First-principles data

GGA-PBE gives the ordered ZrPtGe0.5Si0.5(11-20) surface (R3m, No. 160) (4.4 Å thick) an average nearest-neighbor distance of 2.544 Å, a distance between the top and bottom atomic planes of the slab of 2.327 Å and a smallest interatomic separation of 2.499 Å.

GGA-PBE predicts that a (10-10) film of PtTe2 (platinum ditelluride) (≈14 Å thick, Te → S substitution at the outermost Te sites) has an average nearest-neighbor distance of 2.607 Å, a separation of the outermost nuclei along the surface normal of 11.90 Å and a nearest-neighbour separation between a substitutional atom and the host film of 2.453 Å.

GGA-PBE gives the (11-20) surface of LaYO3 (lanthanum yttriate) (P3m1, No. 156) (5.7 Å thick) an average nearest-neighbor distance of 2.198 Å, a distance between the top and bottom atomic planes of the slab of 4.380 Å and a smallest interatomic separation of 2.078 Å.

rev-vdW-DF2 gives a sheet of CrPS4 (chromium phosphorus tetrasulfide) (C2/m, No. 12) (2 layers thick) an average nearest-neighbor distance of 2.115 Å, a separation of the outermost nuclei along the surface normal of 9.777 Å and an average layer spacing d_avg of 6.113 Å.

GGA-PBEsol predicts that the (11-20) surface of GaInAsSb (P3m1) (6.5 Å film) has an average nearest-neighbor distance of 2.541 Å, a distance between the top and bottom atomic planes of the slab of 4.835 Å and a smallest interatomic separation of 2.425 Å.

r²SCAN gives the (11-20) surface of YTeCl (P63mc) (6.4 Å film) an average nearest-neighbor distance of 2.727 Å, a distance between the top and bottom atomic planes of the slab of 4.913 Å and a smallest interatomic separation of 2.611 Å.

r²SCAN predicts that the ordered CuIn0.5Al0.5O2(10-10) surface (P-3m1, No. 164) (10.6 Å thick) has an average nearest-neighbor distance of 1.883 Å, a distance between the top and bottom atomic planes of the slab of 10.40 Å and a smallest interatomic separation of 1.815 Å.

r²SCAN predicts that the (11-20) surface of alpha-Zr (P63/mmc) (8.0 Å film) has an average nearest-neighbor distance of 3.041 Å, a distance between the top and bottom atomic planes of the slab of 6.187 Å and a smallest interatomic separation of 3.027 Å.

GGA-PBEsol predicts that the β-platinous iodide(001) surface (13.4 Å thick) has an average nearest-neighbor distance of 2.597 Å, a distance between the top and bottom atomic planes of the slab of 13.41 Å and a smallest interatomic separation of 2.579 Å.

GGA-PBE predicts that a sheet of ordered GeS0.25Se0.5Te0.25 has an average nearest-neighbor distance of 2.532 Å, a separation of the outermost nuclei along the surface normal of 2.856 Å, a lattice parameter a of 3.991 Å, a cell length b of 8.622 Å and an average distance from Ge to its 5 nearest neighbors of 2.877 Å.

GGA-PBEsol gives the ordered MnP0.5As0.5(010) surface (Pmc21, No. 26) (17.7 Å thick) an average nearest-neighbor distance of 2.277 Å, a distance between the top and bottom atomic planes of the slab of 16.54 Å and a smallest interatomic separation of 2.183 Å.

PBE+D3(BJ) predicts that a sheet of YCI (C2/m, No. 12) (number of layers: 1) has an average nearest-neighbor distance of 2.246 Å, a separation of the outermost nuclei along the surface normal of 6.957 Å, a lattice parameter a of 3.857 Å and a cell length b of 7.199 Å.

GGA-PBE predicts that the InGa2P3(110) surface (Cmc21, No. 36) (11.7 Å thick) has an average nearest-neighbor distance of 2.381 Å, a distance between the top and bottom atomic planes of the slab of 11.17 Å and a smallest interatomic separation of 2.285 Å.

GGA-PBE predicts that a (110) film of AlAs (about 10 Å thick, with N for the outermost As) has an average nearest-neighbor distance of 2.177 Å, a separation of the outermost nuclei along the surface normal of 6.709 Å and a nearest-neighbour separation between a substitutional atom and the host film of 1.871 Å.

GGA-PBEsol gives the ordered Ga0.2Al0.8P(100) surface (Imm2, No. 44) (3.9 Å thick) an average nearest-neighbor distance of 2.290 Å, a distance between the top and bottom atomic planes of the slab of 2.321 Å and a smallest interatomic separation of 2.279 Å.

GGA-PBEsol gives the ordered Hf0.5Zr0.5Si(010) surface (Pmc21, No. 26) (5.2 Å thick) an average nearest-neighbor distance of 2.546 Å, a distance between the top and bottom atomic planes of the slab of 4.193 Å and a smallest interatomic separation of 2.408 Å.

rev-vdW-DF2 predicts that a sheet of PdWO4 (Cmmm) (2 layers) has an average nearest-neighbor distance of 1.949 Å, a separation of the outermost nuclei along the surface normal of 6.616 Å and an average layer spacing d_avg of 4.105 Å.

GGA-PBEsol predicts that the ordered W0.5Mo0.5(100) surface (Cmmm, No. 65) (7.9 Å thick) has an average nearest-neighbor distance of 2.641 Å, a distance between the top and bottom atomic planes of the slab of 6.013 Å and a smallest interatomic separation of 2.612 Å.

GGA-PBE predicts that the Hg3In(100) surface (Pmmn, No. 59) (8.5 Å thick) has an average nearest-neighbor distance of 3.310 Å, a distance between the top and bottom atomic planes of the slab of 6.376 Å and a smallest interatomic separation of 3.276 Å.

GGA-PBEsol gives the TaMo3N4(10-10) surface (P-3m1, No. 164) (9.9 Å thick) an average nearest-neighbor distance of 2.119 Å, a distance between the top and bottom atomic planes of the slab of 8.793 Å and a smallest interatomic separation of 2.073 Å.

GGA-PBEsol predicts that the Pb3S2Se(11-20) surface (P-3m1, No. 164) (6.3 Å thick) has an average nearest-neighbor distance of 2.871 Å, a distance between the top and bottom atomic planes of the slab of 4.203 Å and a smallest interatomic separation of 2.843 Å.

GGA-PBEsol predicts that the Sn3Si2CGe4(100) surface (Imm2, No. 44) (8.0 Å thick) has an average nearest-neighbor distance of 2.282 Å, a distance between the top and bottom atomic planes of the slab of 7.374 Å and a smallest interatomic separation of 1.788 Å.

GGA-PBEsol gives a (110) film of NiAl (about 12 Å thick, with Si for the outermost Al) an average nearest-neighbor distance of 2.432 Å, a separation of the outermost nuclei along the surface normal of 9.994 Å and a nearest-neighbour separation between a substitutional atom and the host film of 2.387 Å.

GGA-PBEsol predicts that a (0001) film of Fe3Sn (≈8 Å thick, Sn → Re substitution at the outermost Sn sites) (remark: doubtful) has an average nearest-neighbor distance of 2.453 Å, a separation of the outermost nuclei along the surface normal of 6.156 Å and a nearest-neighbour separation between a substitutional atom and the host film of 2.432 Å.

GGA-PBEsol gives the (110) surface of LuNbO4 (lutetium orthoniobate) (I41/amd, No. 141) (5.0 Å thick) an average nearest-neighbor distance of 1.903 Å, a distance between the top and bottom atomic planes of the slab of 4.572 Å and a smallest interatomic separation of 1.836 Å.

GGA-PBEsol gives the (110) surface of CSi2 (Imma) (6.4 Å film) an average nearest-neighbor distance of 1.806 Å, a distance between the top and bottom atomic planes of the slab of 5.868 Å and a smallest interatomic separation of 1.500 Å.

GGA-PBEsol gives a (101) film of Hg (quicksilver) (≈12 Å thick, Hg → Cd substitution at the outermost Hg sites) an average nearest-neighbor distance of 3.067 Å, a separation of the outermost nuclei along the surface normal of 9.807 Å and a nearest-neighbour separation between a substitutional atom and the host film of 3.057 Å.

r²SCAN predicts that the Al2NP(11-20) surface (P3m1, No. 156) (5.2 Å thick) has an average nearest-neighbor distance of 1.957 Å, a distance between the top and bottom atomic planes of the slab of 4.300 Å and a smallest interatomic separation of 1.798 Å.

GGA-PBEsol gives the ScCoTe(110) surface (F-43m, No. 216) (4.2 Å thick) an average nearest-neighbor distance of 2.337 Å, a distance between the top and bottom atomic planes of the slab of 2.394 Å and a smallest interatomic separation of 2.232 Å.

r²SCAN gives the (110) surface of Ni3Sn4 (C2/m) (3.8 Å film) an average nearest-neighbor distance of 2.528 Å, a distance between the top and bottom atomic planes of the slab of 2.764 Å and a smallest interatomic separation of 2.503 Å.

GGA-PBE predicts that the fcc indium metal(111) surface (8.3 Å thick) has an average nearest-neighbor distance of 3.346 Å, a distance between the top and bottom atomic planes of the slab of 5.431 Å and a smallest interatomic separation of 3.346 Å.

GGA-PBE gives the BaAg2S2(11-20) surface (P-3m1, No. 164) (4.4 Å thick) an average nearest-neighbor distance of 2.593 Å, a distance between the top and bottom atomic planes of the slab of 2.224 Å and a smallest interatomic separation of 2.475 Å.